First-principles data

Within r²SCAN ΔSCF on r²SCAN+rVV10 geometries, an O atom (bonded to H and C, and to La of the surface; donating an H bond to O) of intact adsorbed HCOOH on hydroxylated hexagonal La2O3(0001) with a surface OH concentration of 10.0 × 10¹⁴ cm⁻² (adsorbed at an areal density of 0.83/nm²) (remark: not checked against measurements; one of several forms of this termination; the surface is metastable, as it has a lower form; at best metastable, as a reacted form is lower; a bond of the surface opens) is found to have an initial-state contribution to the O 1s XPS shift relative to O bonded to H and C in the isolated HCOOH molecule of -2.58 eV. Within DFT-r2SCAN, Mg(Zr) in monoclinic zirconium dioxide (P2_1/c, no. 14) (total magnetic moment 1 μB for q = +1 and 0 μB for q = 0) (remark: the same atoms are lower as another defect; from an extrapolated curve; such barriers missed their lab check, and real ones can be far lower) is found to have a Marcus activation energy for electron capture by the defect in charge state +1 of 2.09 eV. Within r²SCAN+rVV10, the etch step *Al + *NH2 + HF(g) → *Al-F + NH3(g) (HF turning NH2 into NH3; once the site has reacted with 1 HF) on AlN(10-10), with one F on each top Al and one H on each top N (0.93 nm² cell) is found to have a vibrational zero-point correction to ΔE_ads of the unreacted molecule of 0.08 eV and a zero-point energy correction to the reaction energy from separated reactants to separated products of -0.01 eV. Within r²SCAN + harmonic transition-state theory, B migration by the interstitial mechanism in WN (Pm-3m) (remark: not checked against measurements; a lower path may have been missed) is found to have a log₁₀ D (D in m²/s) at 100 °C of -79.2, a log₁₀ D (D in m²/s) at 400 °C of -46.0, a log₁₀ D (D in m²/s) at 800 °C of -30.7, an activation energy for diffusion from the Arrhenius slope at 400 °C of 5.51 eV and a log10 of the diffusion pre-exponential factor D0 (m²/s) at 400 °C of -4.8. the reaction CoH(PF3)4(g) + Si2H6(g) → CoSi2(s) + 4 PF3(g) + 7/2 H2(g) was studied in r²SCAN+rVV10//rev-vdW-DF2 (remark: this method missed its lab check, putting depositions too far uphill), where its reaction energy from total electronic energies equals 1.10 eV, its Gibbs free energy change at 200 °C for gaseous reactants and products each at 1 bar equals -2.80 eV, its Gibbs free energy change at 300 °C for gaseous reactants and products each at 1 bar equals -3.52 eV and its Gibbs free energy change at 400 °C for gaseous reactants and products each at 1 bar equals -4.25 eV. Mo substitution for Al at the (112)[1-10] symmetric tilt GB in CuAl2 (θ phase) (solute concentration at the boundary of 1 atom/0.83 nm²) was studied in RPBE (remark: not checked against measurements; the fracture surfaces are metastable), where its Rice-Wang change in cleavage work per impurity atom (negative when embrittling), impurity left in place on cleavage equals 1.30 eV. Within rev-vdW-DF2, the band of the Si-C stretch of CH3 bonded to Si (mixed with the rock of CH3 bonded to Si; 2 modes per cell) at the reacting site after the step O-H* + O-SiMe2(NMe2)* → (O)2SiMe2* + HNMe2 (earlier: SiMe2(NMe2)2 binds at O-H and loses NMe2 as HNMe2) on amorphous InGaZnO4 with a surface OH density of 6.9 nm⁻² (1.2 nm² supercell) (remark: such values missed their lab check in r2SCAN+rVV10; one small patch, and a learned potential made the glass; the product may have lower forms) is found to have an ω_harm (intensity-weighted mean) of 648 1/cm. Within transition-state theory with Eckart tunneling on PW6B95-D3(BJ)//ωB97X-D3(BJ), the gas-phase addition VOCl3 + Si2H6 → V(SiH3O)(SiH3)Cl3 (remark: not checked against measurements; may be far slower at low pressure) is found to have a log10 of the high-pressure-limit rate constant (cm³ molecule⁻¹ s⁻¹) at 100 °C of -29.4, a log10 of the high-pressure-limit rate constant (cm³ molecule⁻¹ s⁻¹) at 200 °C of -26.4, a log10 of the high-pressure-limit rate constant (cm³ molecule⁻¹ s⁻¹) at 300 °C of -24.4 and a log10 of the high-pressure-limit rate constant (cm³ molecule⁻¹ s⁻¹) at 400 °C of -22.9.